Computed values

The reaction B2H6(g) → BH3* + BH3(g) (dissociative adsorption) at the two atoms of one dimer (bare Ge and bare Ge) on otherwise H-covered Si0.75Ge0.25(001)-2×1, strained to the lattice of Si (−1.0%) (2.36 nm² cell) was studied in HSE06-D3(BJ)//r2SCAN+rVV10 (remark: r2SCAN+rVV10 missed its lab check on barriers; one random arrangement of the alloy; the products lie above the transition state; the saddle covers only part of the step), where its energy barrier measured from the adsorbed state equals 0.44 eV, its apparent activation energy (TS relative to the separated reactants) equals 0.07 eV and its energetic span of the reaction path, desorption included (largest rise from any state to a later one) equals 0.92 eV.
Within rev-vdW-DF2//r2SCAN+rVV10, the etch step (*Si)GeH(OH)2 → *SiH + Ge(OH)2(g) (Ge(OH)2 leaving) on Si(111), with one H on each top Si atom (1.15 nm² cell) (remark: r2SCAN+rVV10 missed its lab check on barriers) is found to have an activation barrier of 1.59 eV and a backward barrier from the adsorbed product state of 1.31 eV.
Within rev-vdW-DF2//r2SCAN+rVV10, the reaction MoCl5 → MoCl5* (between the inhibitors) at a full inhibitor layer of C6H6 (bound by C6H6 → C6H5* + ½ H2; 2.7 per nm²) on W (110), bare (1.48 nm² cell) (remark: not checked against measurements; the adsorbed precursor is ionized, so this holds only at about one per cell; the inhibitors move aside, over an unknown barrier; the top may be a constrained point on the way into the layer) is found to have a reaction barrier from the adsorbed state of 1.31 eV.
The etch step *Re + *Cl → ReCl(g) (the Re is an adatom, and takes Cl from the terrace) on Re(0001) with 1.0 Cl per nm² on its terrace (1.05 nm² cell) was studied in rev-vdW-DF2//r2SCAN+rVV10 (remark: not checked against measurements), where its activation barrier equals 0.61 eV and its backward barrier from the adsorbed product state equals 0.85 eV.
The reaction Si-N + NH3 → Si-NH2 + H-N of one molecule with one Si-N bond in a-Si2N2O (mean over 3 typical bonds) was studied in r2SCAN on r2SCAN+rVV10 geometries (remark: barely checked against measurements; a learned potential made the glass; probably about 0.2 eV too low, to judge by coupled cluster on molecules; at some sites the attacked bond doesn't fully break; at some sites a higher saddle may lie on the way; at some sites it includes the molecule's move from another atom, where it may react more easily), where its E_act with respect to the molecule's most favorable state next to the bond equals 1.99 eV.
The reaction O-H* + MoF6 → O-MoF5* + HF on amorphous MoO3 with 4.1 × 10¹⁴ OH/cm² (model of Mo native oxide) (1.46 nm² cell) was studied in optB88-vdW//r2SCAN+rVV10 (remark: r2SCAN+rVV10 missed its lab check on barriers; a higher saddle may lie on the way; an unconfirmed saddle; one patch of a glass that a learned potential made), where its reaction barrier from the adsorbed state equals 1.10 eV and its apparent barrier (transition state vs. separated reactants) equals 0.76 eV.
The reaction O-H* + SiMe2(nBu)(NMe2) → O-SiMe2(nBu)* + HNMe2 (SiMe2(nBu)(NMe2) = butyl(dimethylamino)dimethylsilane) on SiOCH model surface of methylated a-SiO2 (2.8 Si-CH3/nm², 1.4 OH/nm²) (1.45 nm² cell) was studied in HSE06-D3(BJ)//r2SCAN+rVV10 (remark: r2SCAN+rVV10 missed its lab check on barriers; one patch of a glass that a learned potential made; the slab may have a lower form), where its reaction barrier from the adsorbed state equals 0.61 eV and its apparent barrier (transition state vs. separated reactants) equals -0.53 eV.
Within r2SCAN+rVV10, the reaction Cl* + H* → HCl(g) (recombinative desorption) at neighbouring atoms of two dimers in one row (Si-Cl and Si-H) on H-covered silicon (001) surface with 2×1 periodicity, apart from the reaction site, containing one subsurface Ge atom just under the reaction site (2.36 nm² cell) (remark: this method missed its lab check on barriers; the products lie above the transition state) is found to have an activation barrier of 3.00 eV and an energetic span of the reaction path, desorption included (largest rise from any state to a later one) of 3.18 eV.
Within rev-vdW-DF2//r2SCAN+rVV10, the etch step *Nb + *Cl → NbCl(g) (the Nb is an adatom, and takes Cl from the terrace) on Nb(110) with 0.8 Cl/nm² on the terrace (1.23 nm² cell) (remark: not checked against measurements; its electronic state is in doubt; the saddle may be that of another motion) is found to have an activation barrier of 0.41 eV and an energy barrier of the back reaction from an intermediate of 0.27 eV.
The reaction C5H4N* + H2O → pyridine + OH* at a full inhibitor layer of pyridine (bound by pyridine → C5H4N* + ½ H2; 4.7 per nm²) on Cu (111), bare (1.48 nm² cell) was studied in r2SCAN+rVV10 (remark: this method missed its lab check on layers' densities and losses; a higher saddle may lie on the way), where its reaction barrier from the adsorbed state equals 1.02 eV and its apparent barrier (transition state vs. separated reactants) equals 0.66 eV.
The reaction P-O + H2O → P-OH + H-O of one molecule with one P-O bond in borophosphosilicate glass with three B and two P to 14 Si (modelled as Si28B6P4O75) (at the bond with the lowest transition state found) was studied in rev-vdW-DF2 on r2SCAN+rVV10 geometries (remark: barely checked against measurements; the glass is a bond-switching model; probably about 0.2 eV too low, to judge by coupled cluster on molecules; a higher saddle may lie on the way; the H passes by way of another atom; includes the molecule's move from another atom, where it may react more easily), where its E_act with respect to the molecule's most favorable state next to the bond equals 1.15 eV.
Within r2SCAN+rVV10, the reaction H2(g) → H* + H* (dissociative adsorption; H goes to the N rest atom and H to the Ga adatom) at an adatom and the nearest rest atom (bare Ga and bare N) on clean GaN(000-1) with a 2×2 Ga-adatom reconstruction (1.05 nm² cell) (remark: this method missed its lab check on barriers) is found to have an energy barrier measured from the adsorbed state of 0.30 eV, an apparent activation energy (TS relative to the separated reactants) of 0.20 eV and an Ea,rev of 3.07 eV.
The reaction P (adatom) + Si (top layer) → P (top layer) + Si (adatom) (an adatom's exchange into the top layer) on clean Si(001)-(2×1) (2.36 nm² cell) was studied in HSE06-D3(BJ)//r2SCAN+rVV10 (remark: not checked against measurements; a bare dimer is flat rather than buckled in some state; a lower path may exist; a structure isn't fully relaxed; its electronic state is in doubt; the path was followed in a higher electronic state), where its activation barrier equals 1.55 eV and its Ea,rev equals 1.13 eV.
Within PBE0-D3(BJ) on r2SCAN+rVV10 geometries, the reaction Si-O + HF → Si-F + H-O of one molecule with one Si-O bond in a-Zn2SiO4 (at the bond with the lowest transition state found) (remark: barely checked against measurements; a learned potential made the glass; probably about 0.2 eV too low, to judge by coupled cluster on molecules; the search is unsure in glasses with a metal; the molecule may have easier ways to react; a higher saddle may lie on the way; the molecule is no longer intact at the start) is found to have an E_act with respect to the molecule's most favorable state next to the bond of 0.68 eV.
Within ωB97M-V//r2SCAN+rVV10, the reaction N-H* + Hf(NMe2)4 → N-Hf(NMe2)3* + HNMe2 (first ligand exchange) on β-Si3N4(0001) with 6.0 NH2 and 6.0 NH per nm² (1.50 nm² cell) (remark: r2SCAN+rVV10 missed its lab check on barriers) is found to have an energy barrier measured from the adsorbed state of 0.85 eV, an apparent activation energy (TS relative to the separated reactants) of -0.11 eV, a backward barrier from the adsorbed products of 0.79 eV and an energetic span of the reaction path, desorption included (largest rise from any state to a later one) of 0.85 eV.
Within r2SCAN+rVV10, the reaction O-H* + MoO2Br2 → O-MoOBr2(OH)* on a-Al2O3 with an OH site density of 7.2 sites/nm² (1.11 nm² cell) (remark: this method missed its lab check on barriers; includes a surface proton's move; one patch of a glass that a learned potential made; the slab has a lower form) is found to have a reaction barrier from the adsorbed state of 1.03 eV.
Within r2SCAN+rVV10, the reaction Ge-O + H2O → Ge-OH + H-O of one molecule with one Ge-O bond in a-GeO2 (mean over 3 typical bonds) (remark: barely checked against measurements; a learned potential made the glass; probably about 0.2 eV too low, to judge by coupled cluster on molecules; at some sites the attacked bond doesn't fully break; at some sites it includes the molecule's move from another atom, where it may react more easily) is found to have an E_act with respect to the molecule's most favorable state next to the bond of 1.37 eV.
The reaction MoO2Cl* + H2 → MoHOCl(OH)* on hydroxylated monoclinic ZrO2(-111), with 4.5 bridging OH per nm², carrying the product of O-H* + MoO2Cl2 → O-MoO2Cl* + HCl (1.33 nm² cell) was studied in ωB97M-V//r2SCAN+rVV10 (remark: not checked against measurements; the precursor's own reaction is doubtful), where its reaction barrier from the adsorbed state equals 1.88 eV, its apparent barrier (transition state vs. separated reactants) equals 1.67 eV and its final-state energy with products adsorbed, relative to reactants at infinite separation equals 0.21 eV.
Within r2SCAN on r2SCAN+rVV10 geometries, the reaction Hf-N + H2O → Hf-OH + H-N of one molecule with one Hf-N bond in a-Hf2Si2O5N2 (at one 2.08 Å bond picked for a low transition state and for a low product, with the attacked Hf bonded to 3 N and 2 O, and the leaving N to 1 Si and 2 Hf at angles of 97° and 117° to the bond) (remark: barely checked against measurements; a learned potential made the glass; other bonds change too; probably about 0.2 eV too low, to judge by coupled cluster on molecules; the search is unsure in glasses with a metal; includes the molecule's move from another atom, where it may react more easily; the attacked bond doesn't fully break) is found to have an E_act with respect to the molecule's most favorable state next to the bond of 0.15 eV.
Within r2SCAN+rVV10, the reaction C5H13O2Si* + H2O → C5H14O2Si + OH* at a full inhibitor layer of trimethoxy(propyl)silane (bound by Si(nPr)(OMe)3 → SiC5H13O2* + CH2O* + ½ H2; 2.0 per nm²) on Mo (110), bare (1.54 nm² cell) (remark: this method missed its lab check on layers' densities and losses; the saddle may be that of another motion) is found to have a reaction barrier from the adsorbed state of 0.63 eV, an apparent barrier (transition state vs. separated reactants) of 0.03 eV and a max ΔE‡ from a minimum on the path of 1.76 eV.
Within rev-vdW-DF2//r2SCAN+rVV10, the reaction O-H* + Hf(NMe2)4 → O-Hf(NMe2)3* + HNMe2 (first ligand exchange) on hydroxylated (0001) surface of wurtzite-type ZnO, bearing 5.6 bridging OH groups per square nanometre (1.08 nm² cell) (remark: r2SCAN+rVV10 missed its lab check on barriers; the polar slab has an unscreened field) is found to have an energy barrier measured from the adsorbed state of 0.18 eV, an apparent activation energy (TS relative to the separated reactants) of -2.30 eV, a backward barrier from the adsorbed products of 0.72 eV and an energetic span of the reaction path, desorption included (largest rise from any state to a later one) of 0.38 eV.
Within ωB97M-V//r2SCAN+rVV10, the reaction Hf(MeCp)2Me(OMe) → Hf(MeCp)2(OMe)* + Me* (Hf(MeCp)2Me(OMe) = methoxo(methyl)bis(methylcyclopentadienyl)hafnium) on amorphous HfO2 with 6.7 OH per nm² (1.19 nm² cell) (remark: r2SCAN+rVV10 missed its lab check on barriers; a lower path may exist; one patch of a glass that a learned potential made; other bonds change too) is found to have a reaction barrier from the adsorbed state of 1.71 eV and an apparent barrier (transition state vs. separated reactants) of 0.05 eV.
The reaction HfCp2Cl2 → Hf(C5H5)2Cl* + Cl* (HfCp2Cl2 = dichlorobis(cyclopentadienyl)hafnium) on amorphous TiO2 with 4.1 OH per nm² (1.46 nm² cell) was studied in rev-vdW-DF2//r2SCAN+rVV10 (remark: r2SCAN+rVV10 missed its lab check on barriers; one patch of a glass that a learned potential made), where its reaction barrier from the adsorbed state equals 0.13 eV and its apparent barrier (transition state vs. separated reactants) equals -1.05 eV.
Within rev-vdW-DF2//r2SCAN+rVV10, the reaction GaCl3(g) + H* → GaCl2* + HCl(g) (exchange with a surface group; the two bonds swap partners) at a surface Ge atom on Ge(001)-(2×1)-H surface (2.56 nm² cell) (remark: not checked against measurements; a lower path may exist) is found to have an energy barrier measured from the adsorbed state of 1.05 eV, an apparent activation energy (TS relative to the separated reactants) of 0.32 eV, a backward barrier from the adsorbed products of 0.73 eV and an energetic span of the reaction path, desorption included (largest rise from any state to a later one) of 1.05 eV.
The reaction Hf-O + NH3 → Hf-NH2 + H-O of one molecule with one Hf-O bond in a-HfSiO4 (at one 2.16 Å bond picked as typical, with the attacked Hf bonded to 7 O, and the leaving O to 3 Hf at angles of 90° and 147° to the bond) was studied in r2SCAN+rVV10 (remark: barely checked against measurements; a learned potential made the glass; other bonds change too; probably about 0.2 eV too low, to judge by coupled cluster on molecules; the search is unsure in glasses with a metal; includes the molecule's move from another atom, where it may react more easily; the attacked bond doesn't fully break), where its E_act with respect to the molecule's most favorable state next to the bond equals 2.10 eV.
Within RPBE//r2SCAN+rVV10, the reaction RuCp2 → Ru(C5H5)* + C5H5* (dissociative adsorption) on TiN(100) clean surface (1.16 nm² cell) (remark: r2SCAN+rVV10 missed its lab check on barriers; a barrierless path may exist; a higher saddle may lie on the way; its electronic state is in doubt; the saddle covers only a later part of the step) is found to have an energy barrier measured from the adsorbed state of 2.03 eV and an energetic span δE, max(Ej − Ei) with state j after state i of 2.36 eV.